Calculated properties

According to r2SCAN on rescaled PBEsol geometries, (100) cleavage through a layer of substitutional P on Fe sites in Fe (Im-3m, No. 229) (3.22 P per nm² or 1 per 4 primitive cells of the plane, neutral cell, cut between atomic planes 1.39 Å apart) (remark: not checked against measurements) has a relaxed work of separation (both faces together) of 4.34 J/m².